{"formula": "HfO2/SiO2 on Si(001)", "case": "O atom (bonded to 2 Hf at 1.95 to 2.06 Å with an angle of 107°; 2.0 Å from the defect's centre; 3.1 Å into the amorphous HfO2 from the SiO2/HfO2 interface nearest the channel's upper face) at an O vacancy (charge +2; 4.5 Å into the amorphous HfO2 from the SiO2/HfO2 interface nearest the channel's upper face) in a stack", "xc": "HSE06 ΔSCF", "remark": "atoms' shifts narrowly missed their lab check; one small model of the interface; includes a wider rearrangement of the stack; a final state kept from drawing electrons into an empty level", "O 1s BE shift vs. the same atom without the defect [eV]": -0.66}
{"formula": "dissociation of adsorbed MoOI2 into adsorbed MoOI and I on Mo/Si-terminated tetragonal MoSi2(110)", "xc": "RPBE//rev-vdW-DF2", "remark": "this method puts whole depositions too far uphill", "reaction energy E_rxn, non-interacting separate adsorbates [eV]": 0.06}
{"formula": "a bilayer of α-In2Se3-type In2Te3 (fourfold side down) sliding from AbBcA BaAcB to AbBcA CbBaC stacking", "case": "sites lettered from the bottom, anions in capitals", "xc": "r2SCAN+rVV10", "remark": "not checked against measurements; rough, as the gap is nearly or fully closed; a layer's own planes slip at some shifts, so it may keep its form only by symmetry; a change to the β form may be easier than sliding", "sliding barrier (out of AbBcA CbBaC stacking) [meV per unit cell]": 24.89, "sliding barrier per area (out of AbBcA CbBaC stacking) [meV/Å²]": 1.537, "sliding barrier (out of AbBcA BaAcB stacking) [meV per unit cell]": 24.32}
{"formula": "CH3OH* → CH2OH* + H* on Ru(0001) at a MeCp precoverage of 1.9 nm⁻²", "case": "A = 1.59 nm²", "xc": "harmonic transition-state theory on optB88-vdW//rev-vdW-DF2", "remark": "the same calculation in rev-vdW-DF2 missed its lab check on clean surfaces' barriers", "log10(k1/s⁻¹), forward step, T = 200 °C": 5.4, "log10(k1/s⁻¹), forward step, T = 300 °C": 6.5, "log10(k1/s⁻¹), forward step, T = 400 °C": 7.3, "log10 of the reverse rate constant in s⁻¹ at 300 °C, per site at unit coverages": 4.5}
{"formula": "the reaction Cu(dmap)2* → Cu(dmap)* + dmap* on Al/Cu-terminated θ-CuAl2(101)", "case": "dmap: 1-dimethylamino-2-propoxide", "xc": "harmonic transition-state theory on r2SCAN+rVV10//rev-vdW-DF2", "remark": "the same calculation in rev-vdW-DF2 missed its lab check on barriers; a bond is so stretched that an adsorbate may be little more than its pieces; it probably has a faster way to split", "log10(k1/s⁻¹), forward step, T = 200 °C": 10.4, "log10(k1/s⁻¹), forward step, T = 300 °C": 10.7, "log10(k1/s⁻¹), forward step, T = 400 °C": 10.9}
{"formula": "CaO (100) surface, no adsorbates", "case": "reaction CaCl2(NH3)* + NH3(g) → CaCl2(NH3)2* at a top Ca atom (originally bonded to 5 O), cell area 1.37 nm²", "xc": "RPBE//r2SCAN+rVV10", "remark": "not checked against measurements; a state may be metastable", "ΔE of ligand uptake [eV]": -0.15}
{"formula": "GaAs (gallium monoarsenide)", "case": "complex formed by As-site Si and As-site Se, q = 0", "xc": "r2SCAN meta-GGA", "remark": "such values missed their lab check, which had only other elements; one k-point can split like atoms by about 0.3 eV", "initial-state Ga 2p core-level binding energy shift relative to the pristine crystal for an atom 1.5 Å from the defect center [eV]": -0.08, "Ga 2p binding-energy shift from the defect-free crystal in the initial-state approximation (average of 2 atoms 3.1 Å from the defect center) [eV]": -0.48, "Ga 2p binding-energy shift from the defect-free crystal in the initial-state approximation (average of 2 atoms 3.2 Å from the defect center) [eV]": 0.41, "initial-state Ga 2p core-level binding energy shift relative to the pristine crystal for an atom 4.2 Å from the defect center [eV]": -0.48, "initial-state Ga 2p core-level binding energy shift relative to the pristine crystal for an atom 4.3 Å from the defect center [eV]": 0.42}
{"formula": "amorphous In-Ga oxide (In:Ga = 1:1)", "case": "O atom (bonded to 1 In and 2 Ga; 3.19 Å from the defect) at an O vacancy holding two H (charge +2; as one H on metal and a hydroxyl; the missing O was bonded to 2 In and 2 Ga; nearest metals Ga at 2.0 Å, In at 2.3 Å, Ga at 2.3 Å, In at 3.0 Å and In at 3.3 Å)", "xc": "LAK on r2SCAN geometries", "remark": "such values missed their lab check; a learned potential made the glass", "nuclear quadrupole coupling constant C_Q of ¹⁷O [MHz]": 5.48}
{"formula": "Sr/Si co-doped zinc-blende AlN (4.17% Sr and 4.17% Si, as fractions of cation sites)", "case": "zero external stress, random alloy modelled by one Al44Sr2Si2N48 SQS", "xc": "DFT-LDA", "remark": "not checked against measurements", "energy difference from the wurtzite phase, E − E_wurtzite [meV per formula unit]": 62.5}
{"formula": "wurtzite beryllium monoxide", "sg": "P63mc, No. 186", "case": "complex formed by H at an interstitial site and an O-site vacancy, charge +1, atom: Be with 3 O at 1.58 Å, 1.9 Å from the defect", "xc": "PBEsol ΔSCF on r2SCAN geometries", "remark": "such values missed their lab check, which had only other elements; the H fills the vacancy", "Be 1s core-level shift relative to the perfect crystal [eV]": 1.07}
{"formula": "pristine (-111) facet of m-ZrO2", "case": "Si atom (bonded to 4 O, and to O of the surface) of intact adsorbed Si(OEt)4, 0.75 nm⁻² coverage", "xc": "PBEsol ΔSCF on r2SCAN+rVV10 geometries", "remark": "not checked against measurements", "core-level Si 2p3/2 binding-energy shift (relative to Si bonded to 4 O in gaseous Si(OEt)4) [eV]": 0.44}
{"formula": "rutile tin(IV) oxide", "sg": "P42/mnm, No. 136", "case": "complex formed by O-site N and Sn-site Al, charge -1, spin 1/2, about C2v symmetry, nucleus: N with 1 Al at 2.03 Å and 2 Sn at 2.11 Å, part of the defect and with the most spin", "xc": "r2SCAN on HSE06 geometries", "remark": "in a test radical the isotropic part was over 25% off the all-electron value", "¹⁴N isotropic hyperfine coupling constant [MHz]": 55.8, "dipolar hyperfine coupling T of ¹⁴N (A∥ = A_iso + 2T) [MHz]": 41.1}
{"formula": "Ba-doped polar orthorhombic Hf0.5Zr0.5O2 (Pca2₁) with Ba on 3.12% of cation sites and charge-compensating vacancies on 1.56% of O sites", "case": "(111) film, biaxial strain ε = -3%, one Zr16Hf15BaO63 quasirandom cell, lowest-lying unconstrained +P to −P path found, 32 f.u.", "xc": "DFT (PBEsol)", "remark": "not checked against measurements", "polarisation switching barrier [meV per formula unit]": 21.1}
{"formula": "AlH(CH3)2* on Al/Rh-terminated RhAl(110) precovered with 7.9 CH3/nm²", "case": "A = 1.01 nm²", "xc": "RPBE//rev-vdW-DF2", "remark": "the same calculation in rev-vdW-DF2 missed its lab check on clean surfaces", "energy of adsorption (negative = exothermic) [eV]": 0.09}
{"formula": "amorphous Ga-Zn oxide (Ga:Zn = 1:2)", "case": "O atom (bonded to 3 Ga; 2.47 Å from the defect) at an O vacancy with one H 3.8 Å away (charge -1; as H on metal; the missing O was bonded to 2 Ga and 1 Zn; the metals nearest to the vacant site are Zn at 1.7 Å, Ga at 1.8 Å, Zn at 2.1 Å, Zn at 2.4 Å and Zn at 2.8 Å)", "xc": "LAK on r2SCAN geometries", "remark": "such values missed their lab check; a learned potential made the glass; metals trap two of the electrons, and in HSE06 such forms are almost never as stable as charge +1", "nuclear quadrupole coupling constant C_Q of ¹⁷O [MHz]": 5.88}
{"formula": "SiH3N(CH3)2* → SiH2N(CH3)2* + H* on Co/Si-terminated CoSi(100) with 4.3 preadsorbed PF3 per nm²", "case": "A = 1.17 nm²", "xc": "RPBE//rev-vdW-DF2", "remark": "an adsorbed state may be short-lived", "activation energy from the adsorbed reactant [eV]": 0.28}
{"formula": "(CH3)3CNH2 on the (111) surface of rhodium precovered with 3.0 PF3 species per nm²", "case": "A = 1.01 nm²", "xc": "rev-vdW-DF2", "remark": "this method missed its lab check on clean surfaces", "energy of adsorption (negative = exothermic) [eV]": -1.68, "adsorption energy penalty vs. the clean surface (positive = weaker binding) [eV]": -0.24}
{"formula": "amorphous In-Ga-Zn oxide (In:Ga:Zn = 4:2:3)", "case": "O atom (of those within 4 Å) whose 1s level changes most at an O vacancy (charge 0)", "xc": "HSE06 on r2SCAN geometries", "remark": "such values missed their lab check; a learned potential made the glass; some sites may ionize in a larger cell; some sites include a lasting rearrangement of the glass", "mean abs(C_Q) of ¹⁷O over 23 sites [MHz]": 3.43, "smallest magnitude of C_Q = e²qQ/h for ¹⁷O among 23 sites [MHz]": 1.83, "highest absolute value of C_Q(¹⁷O) across 23 sites [MHz]": 5.39, "1σ width of the distribution of oxygen-17 quadrupolar coupling (C_Q) magnitudes over 23 sites [MHz]": 1.13, "¹⁷O quadrupole coupling constant magnitude C_Q averaged over the 3 sites where the ¹⁷O bonds to 2 In, 1 Ga and 1 Zn [MHz]": 2.19, "average magnitude of C_Q = e²qQ/h for ¹⁷O over the 4 sites with a bonding environment of 3 In and 1 Zn [MHz]": 2.64}
{"formula": "cubic boron monoarsenide", "sg": "F-43m, No. 216", "case": "complex formed by H at an interstitial site and B-site Be, charge 0, Cs symmetry, local vibrational mode: the highest of 5, mainly a stretch of Be-H", "xc": "RPBE at r2SCAN's lattice", "harmonic mode frequency ω (64-site supercell, Brillouin zone sampled at one point) [cm-1]": 1866}
{"formula": "Ge3N4 (trigermanium tetranitride)", "sg": "P63/m, No. 176", "case": "structure type β-Si3N4, shear loading on (0001) parallel to [-12-10], other σij = 0", "xc": "r2SCAN meta-GGA", "remark": "this method missed its lab check", "ratio of ideal shear strength to shear modulus": 0.220}
{"formula": "SiCl4(ads) → SiCl3(ads) + Cl(ads) on Ni-terminated δ-Ni2Si(100) (axes b < a < c), Si-precovered at 13.4 nm⁻²", "case": "A = 1.05 nm²", "xc": "r2SCAN+rVV10//rev-vdW-DF2", "remark": "the same calculation in rev-vdW-DF2 missed its lab check on clean surfaces' barriers; the saddle is mainly another motion than the bond's breaking; it binds differently on the clean surface; the clean surface's value is doubtful", "transition-state destabilization relative to the clean surface, both energies referenced to the gas (positive = less stable) [eV]": 0.82}
{"formula": "Si (elemental silicon)", "case": "complex formed by F at an interstitial site and a substitutional Zn atom, charge-state-specific ground-state geometry", "xc": "HSE06 hybrid DFT", "remark": "the spin is unsure", "transition level ε(+/0) measured from the VBM [eV]": 0.06, "linear pressure coefficient of ε(+1/0) − E_VBM [meV/GPa]": -5, "pressure coefficient of the (+1/0) transition level relative to the conduction band, as depth below the CBM [meV/GPa]": -13}
{"formula": "Mo(110) (clean surface)", "case": "O atom (bonded to C and Si, and to Mo of the surface; one of 3 alike) of intact adsorbed Si(nPr)(OMe)3, 0.65 nm⁻² coverage", "xc": "RPBE ΔSCF on r2SCAN+rVV10 geometries", "remark": "its lab check passed, but had no case like this; at best metastable, as a reacted form is lower", "O 1s core-level binding energy relative to EF (calibrated against one experimental peak) [eV]": 533.40}
{"formula": "interstitially incorporated Ni in amorphous MgAl2O4", "case": "q = +1, EF = Eg/2 above the VBM, average of the lowest-energy sites of all cells", "xc": "HSE06 on r2SCAN geometries", "remark": "not checked against measurements; a learned potential made the glass", "solution energy relative to a free nickel atom [eV]": -2.80}